Computed values

r²SCAN gives C replacing Si at the coincidence heterointerface of the tetragonal polymorph of MoSi$_2$, (110) face, and the N-terminated (0001) face of WC-prototype TaN (substituting for Si on the interface plane, one solute atom per 0.71 nm², matched at 4:9 surface cells, rotated by 0.1°, TaN strained by 2.8% and 2.5%) (remark: not checked against measurements; an idealized interface, with no sites tried inside the TaN) a segregation energy from a substitutional site in bulk MoSi2 (negative if bound) of -1.85 eV. HSE06 on r2SCAN geometries gives a Zn atom (bonded to 4 O; 3.92 Å from the defect) at an O vacancy holding one H (charge -1; as H on metal; the missing O was bonded to 1 Ga and 3 Zn; nearest metals Zn at 1.7 Å, Zn at 1.9 Å, Ga at 2.2 Å, Zn at 2.6 Å and Ga at 3.2 Å) in a-GaZnO (Ga:Zn = 1:1) (remark: such values missed their lab check; a learned potential made the glass; metals trap two of the electrons) a quadrupole coupling C_Q of ⁶⁷Zn of 29.4 MHz. r²SCAN predicts that an O atom (bonded to 1 In and 2 Ga; 3.66 Å from the defect) at an O vacancy (charge +2; the missing O was bonded to 3 Ga; nearest metals Ga at 1.8 Å, Ga at 2.0 Å, Ga at 2.3 Å, Ga at 2.5 Å and Ga at 3.2 Å) in a-InGaO (In:Ga = 1:5) (remark: such values missed their lab check; a learned potential made the glass; includes a lasting rearrangement of the glass) has a quadrupole coupling C_Q of ¹⁷O of 5.43 MHz and a field-gradient asymmetry η of 0.34. ωB97M-V/SMD//B3LYP-D4 gives the aqueous oxidation of the Ga-P bond of Ga(OH)2(H2O)-PH2 (a cluster model of GaP) by H2O2 (1 further explicit water, etchant at 1 mol/L, multistep oxidation) (remark: this method missed its lab check; the change with temperature is unreliable; B3LYP-D4 and ωB97M-V disagree, so the saddle may be misplaced; probably too high, as this functional overestimates saddles with a long O-O bond; the metal has fewer neighbors than in many solids, so may react far more easily than its film; the metal may hold too few waters; ωB97M-V's barriers on metals are below measured ones) a Gibbs energy barrier at 80 °C (largest rise from the reactants or any minimum reached first) of 111.7 kJ/mol and a log10 of the Eyring rate per bond in s⁻¹ (80 °C, 1 mol/L of etchant) of -3.7. r2SCAN on HSE06 geometries predicts that the Nb$_\text{Hf}$–Sn$_\text{Hf}$ center in monoclinic hafnium oxide (charge 0, spin 1/2, about C1 symmetry, nucleus: Hf with 7 O at 2.03 to 2.25 Å, 3.28 Å from the atom with the most spin) has a net spin on the atom (in its Voronoi cell) of 0.000 electrons. r²SCAN predicts that an O atom (bonded to 3 Ga; 3.00 Å from the defect) at interstitial H (charge +1; as a hydroxyl; nearest metals Ga at 2.4 Å, Ga at 2.5 Å, Ga at 2.7 Å, Ga at 3.0 Å and Ga at 3.5 Å) in amorphous-phase Ga$_2$O$_3$ (remark: not checked against measurements; a learned potential made the glass; includes a lasting rearrangement of the glass; without the cell's charged background, about 0.2 eV higher per unit of positive charge; with the core hole its sign may differ) has an initial-state O 1s binding-energy shift (relative to its element's mean in the defect-free film) of 0.03 eV and an initial-state O 1s binding-energy shift (relative to the same atom without the defect) of 0.02 eV. r²SCAN gives the Mg$_\text{Ga}$–Be$_\text{i}$ center in hexagonal gallium nitride (charge +1, Cs symmetry, local vibrational mode: the 8th highest of 8, mostly of atoms other than the defect's Be, in a phonon gap) a share of the mode's kinetic energy (on a Mg 2.26 Å from the defect's Be) of 0.16, a share of the mode's kinetic energy (on the defect's Be) of 0.05, a share of the mode's kinetic energy (on a nearby Ga, the highest in share of 4 such) of 0.05, a share of the mode's kinetic energy (on a nearby Ga, the 2nd highest in share of 4 such) of 0.04, a share of the mode's kinetic energy (on a nearby Ga, the 3rd highest in share of 4 such) of 0.04 and a share of the mode's kinetic energy (on a Ga 2.60 Å from the defect's Be, the higher in share of 2 such) of 0.03. PBEsol on r2SCAN+rVV10 geometries predicts that an unsupported (0001) film of hexagonal (P-3m1) La$_2$O$_3$, 4 cation layers thick (Miller indices referred to a 3.9 × 3.9 × 6.1 Å cell, 2×2 surface cell, 3 HCl adsorbed per 53 Å² cell on each surface) (remark: not checked against measurements; the film left that phase as it relaxed, and what it became depends on the search; the phase may yet survive in DFT; sensitive to the arrangement of H) has a magnitude of the difference between its faces' vacuum levels of 0.09 eV. LAK on r2SCAN geometries predicts that an O atom (bonded to 3 Ga; 3.57 Å from the defect) at interstitial H (charge -1; as H on metal; nearest metals Ga at 1.7 Å, Zn at 1.8 Å, Ga at 2.8 Å, Ga at 3.0 Å and Ga at 3.1 Å) in amorphous In-Ga-Zn oxide (In:Ga:Zn = 1:4:1) (remark: such values missed their lab check; a learned potential made the glass; usually not the lowest form at this charge) has a quadrupole coupling C_Q of ¹⁷O of 5.27 MHz. HSE06 ΔSCF predicts that a Ga atom (bonded to 5 O at 1.80 to 2.19 Å; 4.1 Å from the defect's centre; 0.9 Å into the amorphous InGaZnO4 from the interface) at C on O's site with added H (charge +7; 4.5 Å into the amorphous InGaZnO4 from the interface) in a stack of amorphous SiO$_2$ on an amorphous InGaZnO$_4$ substrate (remark: atoms' shifts narrowly missed their lab check; one small model of the interface; includes a wider rearrangement of the stack; an unsure alignment; atoms move off their sites) has a core-level Ga 2p binding-energy shift (relative to the mean line inside the amorphous InGaZnO4 without the defect) of 1.72 eV. r2SCAN on r2SCAN+rVV10 geometries gives an Al atom (bonded to 3 H and N, and to O of the surface) of intact adsorbed AlH3(NEtMe2) on hydroxylated α-Al2O3(0001), with 15.3 bridging OH per nm² (coverage 0.73 per nm²) a Bader charge of Al (ground state) of 2.29 e, a Bader charge of Al (with the core hole, counting its charge) of 2.31 e and an adsorbate's gain of Bader electrons with the core hole (which overstates the charge transfer) of 0.20. HSE06 gives the F$_\text{O}$–H$_\text{i}$ center in wurtzite zinc oxide (total magnetic moment 1 μB for q = +1 and 0 μB for q = 0) (remark: one charge is never the lowest (negative U); the pair isn't bound at some charges; such values missed their lab check) a relaxation energy (charge +1, from the geometry of charge 0) of 1.06 eV and a relaxation energy (charge 0, from the geometry of charge +1) of 1.20 eV. r2SCAN+rVV10 on r2SCAN geometries gives one impact of a neutral 25 eV Kr atom on initially clean Si(100)-p(2×2) buckled-dimer surface with F at a coverage of 13.5 × 10¹⁴ cm⁻² (incident along the surface normal, on a trajectory passing 0.72 Å from the F atom 1.0 Å above the top and 1.81 Å from the Si atom 0.2 Å below the top, substrate at 0 K, at the moment of maximum force on the projectile) (remark: not checked against measurements; one trajectory, not a mean) a potential energy (relative to the slab at rest and the projectile far away) of 6.41 eV. HSE06 gives C on N's site next to N on O's site in Si2N2O [Cmc21] (in its lowest form at each charge) (remark: the supercell may bias an open shell's anisotropy; not checked against measurements) a change in formation energy at a hydrostatic volume change of -1.5% (charge -1, Fermi level at the valence band top) of 121 meV, a change in formation energy at a hydrostatic volume change of +1.5% (charge -1, Fermi level at the valence band top) of -120 meV, a change in formation energy at -2% biaxial strain in the (001) plane (charge -1, Fermi level at the valence band top) of 286 meV, a change in formation energy at +2% biaxial strain in the (001) plane (charge -1, Fermi level at the valence band top) of -289 meV, a change in formation energy at -1% strain under uniaxial stress along [100] (charge -1, Fermi level at the valence band top) of 76 meV and a change in formation energy at +1% strain under uniaxial stress along [100] (charge -1, Fermi level at the valence band top) of -84 meV. DD-PBE0 on HSE06 geometries gives Ir$_\text{Zr}$ in m-zirconia (charge +1, spin 1, about C1 symmetry, nucleus: O with 1 Ir at 2.05 Å and 3 Zr at 2.22 to 2.52 Å, 2.05 Å from the atom with the most spin) (remark: the ground state is unsure) an isotropic ¹⁷O hyperfine coupling a of -3.25 MHz, an axial ¹⁷O hyperfine coupling b (A∥ = a + 2b) of -5.99 MHz, a quadrupole coupling eQVzz/h of ¹⁷O of -4.91 MHz and a net spin on the atom (in its Voronoi cell) of 0.068 electrons. r2SCAN+rVV10 predicts that the reaction Al-O + H2 → Al-H + H-O of one molecule with one Al-O bond in amorphous Al3O3N (at one 1.78 Å bond picked for a low product, with the attacked Al bonded to 4 O and 1 N, and the leaving O to 3 Al at angles of 131° and 134° to the bond, with the molecule beside it, before it reacts) (remark: a learned potential made the glass) has a Bader charge of the attacked Al of 2.49 e, a Bader charge of the leaving O of -1.65 e, a Bader charge of the molecule's attacking H of -0.05 e and a Bader charge of the transferred H of -0.01 e.